First-principles data

Crystal	Symmetry	Case	Theory	Result
In$_{3}$Se$_{2}$S	Cm, #8	-	PET-OMat-S+D3(BJ) (machine-learned potential)	formation energy -0.5 eV/atom
Mo$_{2}$Co$_{3}$Pd$_{3}$	Pmmm, #47	-	MACE-MPA-0 (machine-learned potential)	formation energy 0.1 eV/atom
PbTiN$_{2}$	R$\bar{3}$m, #166	-	PBE	volume 13 Å³/atom
AgBiSeTe	R3m, #160	biaxial ε$_{∥}$ = +1.2%, (11$\bar{2}$0) plane	PBEsol	lattice constant c 19.27 Å; density 6.767 g/cm³; mean distance to the nearest neighbour 2.770 Å; shortest distance from Te to its first shell of neighbours 2.797 Å; longest distance from Te to its first shell of neighbours 2.841 Å; strain normal to the (11-20) plane -1.292 %
Pb6TeS2Se3	Cm	-	PBE	lattice constant a 17.26 Å; lattice constant b 4.295 Å; lattice constant c 10.74 Å; density 7.459 g/cm³; mean distance to the nearest neighbour 2.944 Å; β of the conventional cell 110.8 °
marcasite-type RuAs$_{2}$	-	under uniaxial strain of +1.5% in the [010] direction, other dimensions fixed	PBE	lowest optical phonon at the zone centre (negative if imaginary) 124.0 cm⁻¹
Ti$_{3}$Hf$_{2}$C$_{2}$N$_{3}$	I4/mmm, #139	biaxial ε$_{∥}$ = +1.6%, (001) plane	PET-OMat-S (machine-learned potential)	energy relative to the unstrained cell 9.228 meV/atom; mean in-plane stress, positive in tension 8.167 GPa
AlSb$_{2}$PTe$_{5}$	P$\bar{3}$m1, #164	33% unlike-species pairs, P$\bar{3}$m1 ordering	rev-vdW-DF2	density of states within about 0.4 eV of the Fermi level 0.386 states/eV per atom; energy relative to the P3m1 order 0.923 meV/atom